Calculated properties

Task: estimate the r²SCAN result for the (112̄0) Ga₂AlSb₃ surface [#156] (d_slab = 4.3 Å).
Answer: theoretical band gap Eg 1.38 eV

Q: What does PBEsol give for the (010) RhCuAl₂ surface [#12] (d_slab = 4.3 Å)?
A: The mean NN distance is 2.504 Å, the vertical distance between the film's topmost and bottommost nuclei is 2.860 Å and the shortest nearest-neighbor distance is 2.436 Å.